Simulation summary

Task: estimate the DD-PBE0 on HSE06 geometries result for a nearest-neighbor Y(Al)–v(N) pair in AlN (aluminum nitride) (charge -1, spin 1, about Cs symmetry, nucleus: Al with 4 N at 1.86 to 1.90 Å, 5.32 Å from the atom with the most spin, mean of 2 alike) (remark: the ground state is unsure; the isotropic part lacks core polarization).
Answer: isotropic ²⁷Al HFCC 15.4 MHz and ²⁷Al anisotropic hyperfine constant b (A∥ = a + 2b) 1.02 MHz